First-principles data

| formula | symmetry | case | functional | remark | result |
|---|---|---|---|---|---|
| metathesis reaction HfF4 + BCl3 → HfClF3 + BCl2F in the gas phase | - | - | PW6B95-D3(BJ)//ωB97X-D3(BJ) | not checked against measurements | reaction enthalpy at 298 K -40.5 kJ/mol |
| TaC (tantalum carbide) | #225 | freestanding 0.6-nm-diameter nanowire oriented along the [110] direction, 8 atoms/cell, cell formula Ta4C4, 300 K, I ∥ wire axis | RPBE on rescaled r²SCAN geometries | not checked against measurements | ballistic conductance (Fermi level shifted by -0.2 eV) 1.58 G₀; ballistic conductance (Fermi level shifted by -0.1 eV) 0.931 G₀; ballistic conductance (Fermi level shifted by +0.1 eV) 1.75 G₀; ballistic conductance (Fermi level shifted by +0.2 eV) 3.28 G₀ |
| amorphous In-Zn oxide (In:Zn = 2:1) | - | O atom (bonded to 3 In and 1 Zn; 3.86 Å from the defect) at an O vacancy (charge +2; the missing O was bonded to 2 In and 2 Zn; nearest metals Zn at 2.0 Å, In at 2.2 Å, Zn at 2.3 Å, In at 2.4 Å and In at 3.6 Å) | LAK on r²SCAN geometries | such values missed their lab check; a learned potential made the glass; includes a lasting rearrangement of the glass | quadrupole coupling C_Q of ¹⁷O -3.11 MHz |
| Si2N2O (disilicon dinitride oxide) | #36 | cobalt interstitial, in the energetically most favorable arrangement on its migration route | HSE | a rival form or path lies close; the supercell may bias an open shell's anisotropy; not checked against measurements | lowest principal value of the elastic dipole (positive if it expands the crystal) (charge +1, Fermi level at the valence band top) -6.5 eV; middle principal value of the elastic dipole (positive if it expands the crystal) (charge +1, Fermi level at the valence band top) -5.2 eV; highest principal value of the elastic dipole (positive if it expands the crystal) (charge +1, Fermi level at the valence band top) -3.1 eV |
| gaseous Pt(OH)(hfac) | - | name: (hexafluoroacetylacetonato)(hydroxo)platinum | binary-encounter-Bethe (BEB) theory on G0W0 levels//ωB97X-D3(BJ) | not checked against measurements | total electron-impact ionization cross section at 70 eV 25.4 Å²; total electron-impact ionization cross section at 100 eV 26.5 Å²; total electron-impact ionization cross section at 200 eV 23.3 Å²; total electron-impact ionization cross section at 500 eV 14.9 Å²; total electron-impact ionization cross section at 1000 eV 9.36 Å² |
| zinc blende SiGe | - | defect pair of a substitutional phosphorus impurity at the germanium site and a substitutional phosphorus impurity at the silicon site, an ordered alloy, charge 0, C3v symmetry, atom: the defect's P nearest to Ge, with 3 Ge as neighbours | r²SCAN | - | single-atom (Einstein) wavenumber (stiffest axis, with all other atoms held) 326 cm-1; single-atom (Einstein) wavenumber (middle axis, with all other atoms held) 326 cm-1; single-atom (Einstein) wavenumber (softest axis, with all other atoms held) 205 cm-1 |
| amorphous mixed oxide of indium, gallium and zinc in the atomic proportions 4:2:3 | - | 15 O atoms (those within 4 Å of the defect) at an O vacancy holding two H (charge 0; as two H on metals; the missing O was bonded to 1 In, 1 Ga and 2 Zn; nearest metals Ga at 1.6 Å, Zn at 1.9 Å, In at 2.5 Å, Zn at 2.7 Å and Zn at 3.4 Å) | r²SCAN | not checked against measurements; a learned potential made the glass | mean initial-state O 1s binding-energy shift (relative to the same atoms without the defect) -0.15 eV |
| gaseous ZnCl(NEtMe) | - | name: chloro(ethylmethylamido)zinc | binary-encounter-Bethe (BEB) theory on Hartree-Fock orbitals with an ωB97M-V threshold | this method missed its lab check | peak total electron-impact ionization cross section 15.9 Å² |
| InN (hexagonal, P63mc) with 6.25% Sn occupancy on the In site (2.0×10²¹ cm⁻³) | - | neutral dopants in a periodic supercell, undoped r2SCAN lattice parameters, without SOC | LAK on r²SCAN geometries | not checked against measurements | dopant scattering potential for electrons (rms matrix element times cell volume, between states 0.55 Å⁻¹ apart and 1.44 eV from the band edge) 40 eV Å³ |
| protolytic elimination of HF from W(CH3O)F5 + CH3OH to form W(CH3O)2F4 in the gas phase | - | - | PBE0-D3(BJ)//ωB97X-D3(BJ) | the same calculation in ωB97M-V missed its lab check on activation energies | activation enthalpy at 298 K (from separated reactants, singlet path) 51.2 kJ/mol |
| amorphous InGaZnO4 | - | O atom (neighbours Ga at 1.96 Å (which has 3 O), Ga at 2.04 Å (5 O), In at 2.16 Å (5 O), Zn at 2.32 Å (5 O), Zn at 2.47 Å (4 O); 2.73 Å from the defect) at an O vacancy holding one H (charge 0; as H on metal; the missing O was bonded to 3 In and 1 Zn; nearest metals Zn at 1.8 Å, In at 2.2 Å, In at 2.4 Å, In at 2.6 Å and Zn at 3.0 Å) | HSE06 on r²SCAN geometries | a learned potential made the glass; it may ionize in a larger cell; this form is never the stable one in HSE06 | net s spin on the atom (in its PAW sphere) 0.010 electrons; net p spin on the atom (in its PAW sphere) 0.047 electrons |
| polar orthorhombic hafnium oxide | #29 | defect pair of a substitutional yttrium impurity at the hafnium site and a hydrogen interstitial, lowest-energy configuration for each charge state | HSE | the supercell may bias an open shell's anisotropy; not checked against measurements | transition level above the valence band top at a hydrostatic volume change of -1.5% (+1/0) 0.442 eV; transition level above the valence band top at a hydrostatic volume change of +1.5% (+1/0) 0.480 eV; transition level above the valence band top at -2% biaxial strain in the (001) plane (+1/0) 0.435 eV; transition level above the valence band top at +2% biaxial strain in the (001) plane (+1/0) 0.484 eV; transition level above the valence band top at -1% strain under uniaxial stress along [100] (+1/0) 0.477 eV; transition level above the valence band top at +1% strain under uniaxial stress along [100] (+1/0) 0.447 eV |
| Si (silicon) | - | defect pair of a substitutional sulfur atom and a substitutional antimony atom, charge +1, C3v symmetry, atom: the defect's S, with 3 Si as neighbours | r²SCAN | - | single-atom (Einstein) wavenumber (stiffest axis, with all other atoms held) 306 cm-1; single-atom (Einstein) wavenumber (middle axis, with all other atoms held) 304 cm-1; single-atom (Einstein) wavenumber (softest axis, with all other atoms held) 166 cm-1; single-atom (Einstein) wavenumber (stiffest axis, with all other atoms held, 64-site cell, one k-point) 310 cm-1 |
| gas-phase addition Mo((CH3)3CN)2Cl2 + H2 → MoH((CH3)3CNH)((CH3)3CN)Cl2 | - | - | PW6B95-D3(BJ)//ωB97X-D3(BJ) | not checked against measurements | reaction enthalpy at 298 K 17.1 kJ/mol |
| amorphous mixed oxide of indium, gallium and zinc in the atomic proportions 1:4:1 | - | H atom (neighbours Ga at 1.67 Å (which has 3 O), Ga at 1.71 Å (4 O); nearest O at 2.59 and 2.73 Å) at an O vacancy holding one H (charge +1; as H on metal; the missing O was bonded to 3 Ga; nearest metals Ga at 1.7 Å, Ga at 1.9 Å, Ga at 2.4 Å, Ga at 3.6 Å and Ga at 3.8 Å) | r²SCAN | such values missed their lab check, which had only other elements; a learned potential made the glass | quadrupole coupling C_Q of ²H 0.079 MHz; field-gradient asymmetry η 0.23 |
| NbAl3 (niobium trialuminide) | #139 | D022 structure, uniaxial tension along [100] at a constant hydrostatic tension of 2 GPa, all other stress components relaxed, stress and strain measured from the hydrostatic state | r²SCAN | - | distance between the Nb-Al neighbours that the load stretches most (at 0% tensile strain) 2.889 Å; distance between the Nb-Al neighbours that the load stretches most (at 1% tensile strain) 2.902 Å; distance between the Nb-Al neighbours that the load stretches most (at 2.5% tensile strain) 2.922 Å; distance between the Nb-Al neighbours that the load stretches most (at 5% tensile strain) 2.956 Å; distance between the Nb-Al neighbours that the load stretches most (at 7.5% tensile strain) 2.993 Å; distance between the Nb-Al neighbours that the load stretches most (at 10% tensile strain) 3.031 Å |
| slab of Ge(111) whose top-layer atoms are each capped with one H | - | etch step (*Ge)GeH3 + HCl(g) → *GeH + GeH3Cl(g) (HCl breaking the last Ge-Ge back bond), cell area 1.25 nm² | RPBE//r²SCAN+rVV10 | r2SCAN+rVV10 missed its lab check on barriers | activation barrier (from the adsorbed state) 1.73 eV; transition-state energy (relative to the separated reactants) 1.80 eV; reverse barrier (from the adsorbed products) 1.91 eV; overall barrier (largest rise from any state to a later one, desorption included) 1.80 eV |
| AlI3* decomposition to AlI2* + I* over Al/Ir-terminated IrAl(110) with 15.6 atoms/nm² of predeposited iridium | - | supercell area of 1.02 nm² | harmonic transition-state theory on r²SCAN+rVV10//rev-vdW-DF2 | the same calculation in rev-vdW-DF2 missed its lab check on clean surfaces' barriers; may be too fast, as any rise to the separated fragments isn't counted | log10 of the reaction probability per collision from the gas (300 °C) 0.0 |
| gaseous MgEtCl | - | name: chloro(ethyl)magnesium | binary-encounter-Bethe (BEB) theory on G0W0 levels//ωB97X-D3(BJ) | not checked against measurements | total electron-impact ionization cross section at 70 eV 12.7 Å²; total electron-impact ionization cross section at 100 eV 12.0 Å²; total electron-impact ionization cross section at 200 eV 9.09 Å²; total electron-impact ionization cross section at 500 eV 5.14 Å²; total electron-impact ionization cross section at 1000 eV 3.07 Å² |
| shorted metal-ferroelectric-metal structure of Pca2_1 ZrO2(001) with Mo(110) as top and bottom electrodes | - | 8 cation planes thick, bcc Mo strained to fit the film, abrupt single-domain model, polarization counted from cubic fluorite, with 1/2 F added for each outermost cation at its top interface, polarized toward the top interface, at the interface that the polarization points toward | r²SCAN+rVV10 | not checked against measurements | areal density of contacts from the film's O to the electrode's Mo 11.3 per nm²; shortest length of contacts from the film's O to the electrode's Mo 2.06 Å; mean length of contacts from the film's O to the electrode's Mo 2.15 Å; areal density of contacts from the film's F to the electrode's Mo 1.3 per nm²; shortest length of contacts from the film's F to the electrode's Mo 2.47 Å; mean length of contacts from the film's F to the electrode's Mo 2.47 Å |
| Ti diffusion within the Σ5 symmetric tilt grain boundary with (210) boundary plane and [001] tilt axis in fcc Al | - | - | RPBE | the same calculation in r2SCAN missed its lab check | energy of the substitutional Ti above the most stable state of Ti there 0.00 eV; energy of the pair of substitutional Ti and a vacancy on Al sites above the most stable state of Ti there 0.29 eV; energy of the Ti interstitial or interstitialcy above the most stable state of Ti there 0.20 eV |
| earliest intermediate in F⁻ cleavage of Si–N in the nitride model cluster Si(NH2)3–NH2 (silicon nitride, aqueous) | - | 2 further explicit waters, etchant at 1 mol/L, associative path; at this point: adduct | ωB97M-V/SMD//B3LYP-D4 | - | Si-N Wiberg bond order (bond to the leaving group) 0.76; intrinsic atomic orbital charge on the central Si 1.74 e; intrinsic atomic orbital charge on the leaving N -1.05 e; Si-F Wiberg bond order (new bond) 0.41 |
| SiF3-OSiH3 cluster model of SiO2 at the third transition state of silicon–oxygen bond scission by OH⁻ in water | - | 6 further explicit waters, etchant at 1 mol/L, associative path; at this point: 2 H transfers | ωB97M-V/SMD//B3LYP-D4 | - | Si-O Wiberg bond order (bond to the leaving group) 0.50; intrinsic atomic orbital charge on the central Si 1.91 e; intrinsic atomic orbital charge on the leaving O -1.00 e |
| corundum (alumina) | - | substitutional nickel impurity at the aluminum site, charge -1, spin 1, about C3 symmetry, nucleus: Al with 6 O at 1.82 to 1.98 Å, 3.52 Å from the atom with the most spin, mean of 3 alike | r²SCAN on HSE06 geometries | the isotropic part lacks core polarization | isotropic ²⁷Al hyperfine coupling a 1.40 MHz; axial ²⁷Al hyperfine coupling b (A∥ = a + 2b) 0.49 MHz |